Calculated properties

bare CoSi2(111), ending in a Si-Co-Si trilayer, surface Co atom (bonded to 7 Si, and to Sn of the adsorbate; 0.5 Å below the adsorbate-free surface's top heavy atom) beside reacted SnCl4 (split into Cl2Sn (on Co and Si) and 2 × Cl (on Co and Si)), coverage 0.91 per nm² by r2SCAN+rVV10 (remark: other products may be lower) => smallest bond length d(Co–Si) 2.18 Å, longest Co–Si bond length 2.41 Å, d(Co–Sn_ads) 2.61 Å